DFT results

Formula & Method & Ideal work of separation [J/m^2] & Shortest interatomic distance across the interface [Å] & Interface dipole [eV] \\
\hline
Fm-3m LuN(100) on P63/mmc WSe2(0001) & r²SCAN+rVV10 & 0.540 & 3.12 & -0.357 \\